Calculated properties

gaseous AlH2 by ωB97M-V//PBE0-D3(BJ) -> ground-state spin multiplicity 2
the gas-phase dissociative electron attachment e⁻ + Ru(EtCp)Me → RuMe⁻ + EtCp by B2GP-PLYP-D3(BJ)//ωB97X-D3(BJ) (remark: not checked against measurements) -> thermochemical threshold energy at 0 K 3.66 eV
unsupported 16-cation-layer slab model of the rutile (P42/mnm) GeO2 (001) surface, bare by LDA on r²SCAN+rVV10 geometries (remark: not checked against measurements) -> surface energy (mean of both faces) 2.5 J/m2, energy relative to the bulk rutile (P42/mnm) phase 379.6 meV per cation, magnitude of the difference between its faces' vacuum levels 0.00 eV
antipolar orthorhombic (Pbca) ZrO2 with Y on 3.12% of the cation sites, Sc on 3.12% of the cation sites and compensating vacancies on 1.56% of the O sites, stress-free, one quasi-random Zr30YScO63 cell by GGA-PBEsol (remark: not checked against measurements) -> energy relative to the polar Pca21 phase -7.3 meV per formula unit